ωB97M-V//ωB97X-D3(BJ) predicts that the gas-phase dissociative ionization e⁻ + CF2=CFCH=CH2 → C2F3⁺ + C2H3 + 2 e⁻ (parent molecule: 1,1,2-trifluoro-1,3-butadiene) (remark: a ground state's spin is unsure) has an E<sub>th</sub> (thermochemical, 0 K) of 15.24 eV. HSE06-D3(BJ)//r2SCAN+rVV10 gives the etch step (*O)SiF3 + HF(g) → *OH + SiF4(g) (HF breaking the last Si-O back bond; once the site has reacted with 1 HF) on α-quartz SiO<sub>2</sub>(0001) with a surface F density of 9.7 nm⁻² (1.44 nm² surface cell) (remark: one edge is a state of the slab's back) a computed initial thin-slab band gap including surface states of 7.74 eV, a slab valence band maximum (VBM) including surface states, relative to vacuum, before reaction of -10.19 eV, a slab LUMO energy vs. vacuum before the reaction step of -2.46 eV, a computed thin-slab bandgap (transition state, surface states included) of 7.70 eV, a computed E<sub>g</sub> (thin slab with surface states, after the step, any gaseous product desorbed) of 7.43 eV and a position of the slab's highest occupied electronic level after the step and loss of any gaseous product (vacuum level set to zero) of -9.87 eV. RPBE predicts that HfO2 [P21/c] (baddeleyite structure, axes a < b < c, β = 100°, in hydrostatic tension) has a hydrostatic tensile stress at a mean linear strain of 0.8% of 4.22 GPa, a hydrostatic tensile stress at a mean linear strain of 1.4% of 6.70 GPa, a hydrostatic tensile stress at a mean linear strain of 1.7% of 7.49 GPa and a hydrostatic tensile stress at a mean linear strain of 2% of 7.26 GPa. ωB97M-V/SMD//B3LYP-D4 with no outer waters predicts that aqueous [IrCl(OH)(H2O)4]⁺ (octahedral, singlet) has an ε<sub>HOMO</sub> of -9.116 eV, an E<sub>LUMO</sub> (possibly a diffuse state) of 0.477 eV, a solvation energy ΔE<sub>solv</sub> in implicit solvent of -371.5 kJ mol⁻¹ and a dipole moment relative to the centre of mass of 10.36 D.